| Compound | Space group | System | Method | Remark | Result |
|---|---|---|---|---|---|
| Sr2IrTaO6 | C2/m | - | r²SCAN with spin–orbit coupling | - | thermoelectric power of the undoped crystal at 900 K with density-of-states scattering -979 uV/K |
| TiTa3O6 | R-3 | - | HSE | - | clamped-ion dielectric permittivity ε(∞) 7.86; refractive index n 2.80; Δn 0.233; reflectivity below the band gap 0.225; electronic polarizability α_e 21.7 Å³ per formula unit |
| SrSi(BO3)2 | R-3 | at 600 K | r²SCAN | - | median heat-carrier speed in the most thermally conductive direction 3.2 km/s; median relaxation time of heat-carrying phonons along the highest-κ direction 1.8 ps |
| Co3FeP4O16 | #6 | - | r²SCAN+U and HSE06 | - | elastic constant C46 -1.2 GPa |
| BaBe2B2O6 | #70 | - | r²SCAN | - | frequency of the highest phonon mode 1459 cm-1; maximum longitudinal phonon frequency at the Gamma point 1459 cm-1; average phonon frequency ⟨ω⟩ 586 cm-1; Debye temperature Θ_D based on the mean phonon frequency ⟨ω⟩ 1125 K; largest gap in the phonon spectrum 199 cm-1; zero-point energy (ZPE) 109.0 meV atom⁻¹ |
| BaCuV2O7 | Pnma | at 300 K | r²SCAN | - | frequency at which the normalised accumulated lattice thermal conductivity for 100 nm crystallites reaches 50% 64 cm-1; frequency at which the normalised accumulated lattice thermal conductivity for 100 nm crystallites reaches 90% 309 cm-1 |
| Co3C | Pnma | at 300 K | r²SCAN | - | cubic anharmonicity of the forces at classical thermal amplitudes as a percentage of the harmonic term 21; percentage of the inverse lifetime of heat-carrying phonons due to four-phonon collisions 13; wave-like tunneling share of κ_L in percent 10 |
| Al2La6SiS14 | #143 | - | r²SCAN | signs depend on the cell's orientation | piezoelectric tensor component e11 -0.03 C/m2; piezoelectric tensor component e14 -0.03 C/m2; piezoelectric tensor component e15 -0.17 C/m2; piezoelectric tensor component e22 -0.02 C/m2; piezoelectric tensor component e31 -0.39 C/m2; piezoelectric tensor component e33 0.45 C/m2 |
| Y4Sb3Te | #47 | - | r²SCAN | - | λ_e-ph 0.17; share of the total EPC constant due to the three lowest-frequency phonon branches 10 %; superconducting transition temperature 0.00 K; anisotropic T_c 0.00 K; Sommerfeld constant γ including the electron-phonon factor (1 + λ) 5.5 mJ/(K² mol of formula units); Fermi-level density of states g(E_F) summed over spin 0.25 per eV per atom |
| BeNaAs | #194 | valence-band holes | r²SCAN with spin–orbit coupling | - | maximum PF/τ at 300 K with a Seebeck coefficient of at least 100 μV/K in magnitude 7.3 ×10¹⁰ W/(m K² s); maximum PF/τ at 600 K with a Seebeck coefficient of at least 100 μV/K in magnitude 32 ×10¹⁰ W/(m K² s) |
| HfLa2Se5 | #62 | at T = 600 K | r²SCAN | - | lattice thermal conductivity (k_L) 0.78 W/(m·K); lattice thermal conductivity κ_l in the absence of isotopic disorder 0.79 W/(m·K); lattice thermal conductivity of a polycrystal with 100 nm grains 0.72 W/(m·K); phonon thermal diffusivity D_ph 0.48 mm²/s; isochoric volumetric heat capacity 1.64 MJ/(m³ K); anharmonic phonon line width in % of frequency (heat-capacity-weighted average) 3.9 |
| h-ZrRuP | P-62m | - | r²SCAN | - | average self-force constant of Zr 174 N/m; average self-force constant of Ru 178 N/m; average self-force constant of P 187 N/m |
| PdAgF6 | #2 | - | HSE | - | clamped-ion dielectric permittivity ε(∞) 3.60; refractive index n 1.90; Δn 0.148; reflectivity below the band gap 0.096; electronic polarizability α_e 11.8 Å³ per formula unit |
| Li2TaO3 | C2/m | - | r²SCAN | - | frequency of the strongest IR mode 258 cm-1; maximum IR mode intensity 474 km/mol; total IR intensity 4416 km/mol; highest polar LO phonon frequency 739 cm-1 |
| Y2MnF8 | C2/m | - | r²SCAN+U and HSE06 | - | frequency of the strongest IR mode 231 cm-1; maximum IR mode intensity 951 km/mol; total IR intensity 3259 km/mol; highest polar LO phonon frequency 530 cm-1 |
| B2AsP | #122 | - | r²SCAN | signs depend on the cell's orientation | electronic part of the linear electro-optic coefficient r63 -0.60 pm/V; electronic part of the linear electro-optic coefficient r41 -0.60 pm/V |